* Mg3Nb6O11 (P-3m1): r2SCAN with the gap of HSE06, with independent particles extinction coefficient k of the film at 532 nm 0.07, film refractive index at 532 nm 3.23
* tetragonal Mn$_2$Pd$_6$Cu (P4$_2$/mnm), (110) surface plane: r2SCAN+rVV10 electron work function 4.81 eV
* SrPd3O6 (Cmmm), temperature: 300, mass of: Sr, mass: 300.0: Boltzmann equation in r2SCAN, with Sr's mass set to 300 average phonon linewidth-to-frequency ratio at room temperature from the r2SCAN Boltzmann transport equation with the mass of one element modified 0.56 %, off-diagonal share of the phonon thermal conductivity at room temperature from r2SCAN Boltzmann transport with one atomic species assigned a different mass 0.48 %, relative weight of four-phonon processes in the scattering of heat-conducting phonons at room temperature after changing the mass of one atomic species (r2SCAN Boltzmann transport) 8.5 %, mean free path above which phonons carry half of the heat at room temperature (Boltzmann transport equation, r²SCAN, altered mass for one element) 116.5 nm
* Y4ZrN5 (C2/m), (201) surface: r²SCAN E$_{surf}$ 1.60 J m⁻²
* MgMn2 (P63/mmc): r²SCAN ΔH$_f$ 0.04 eV per atom
* D022 NbAl$_3$: r2SCAN, from the Fermi surface mean intraband plasma frequency 1.62 eV
* rhombohedral Sn$_3$Se$_4$ (R$\bar{3}$m), temperature: 300: Boltzmann equation in the hybrid HSE06+D3 mean relative phonon linewidth at room temperature (BTE, HSE06) 2.06 %, off-diagonal fraction κ$_{OD}$/κ$_L$ at room temperature from phonon Boltzmann transport at the HSE06 level 6.74 %
* orthorhombic Ca$_3$Cu$_6$Ga$_5$ (Immm): r²SCAN magnetic moment per atom 0.00 μ_B/atom
* cubic HfAs (P2$_1$3): the Boltzmann equation for a metal (on r2SCAN's electron-phonon coupling, with PBEsol's spin-orbit correction) electron mean free path λ at room temperature (r2SCAN, with any SOC correction) 7.7 nm, phonon contribution to the electrical resistivity at room temperature at the r2SCAN level, with any spin-orbit coupling (SOC) correction included 22.42 μΩ cm, r2SCAN resistivity of a square wire of width 8 nm at room temperature, including any spin-orbit correction 37.3 μΩ cm, r2SCAN Drude scattering time τ of electrons at room temperature, including any SOC correction 11.6 fs, maximum-to-minimum directional resistivity ratio from r2SCAN with any spin-orbit coupling correction 1.00, minimum over directions of the phonon-limited resistivity ρ at room temperature (r2SCAN, with SOC correction if any) 22.42 μΩ cm
* orthorhombic Ba$_2$Sc$_2$O$_5$ (Pbam): r²SCAN calculated E$_P$ at the smallest direct gap 0.01 eV
* NiAs-type AlP (P63/mmc): HSE06 cell volume per atom 15.9 Å3/atom
* tetragonal AgCd$_2$AlTe$_4$ (I$\bar{4}$2m): HSE06 BTE-calculated κ$_{latt}$ in the direction of easiest heat flow at room temperature (DFT-HSE06) 2.62 W m-1 K-1
* tetragonal AgIn$_3$P$_2$Te$_2$ (P$\bar{4}$m2): HSE06 calculated bandgap energy 0.73 eV
* NaAgV2O4F4 (P2/c): r²SCAN magnetic moment per atom 0.00 μ_B/atom
* Cs2Mg3Te4 (Ibam): r²SCAN cell volume per atom 38.5 Å3/atom
* orthorhombic AlTa$_2$O$_6$ (Cmmm): r²SCAN ΔH$_f$ -3.06 eV per atom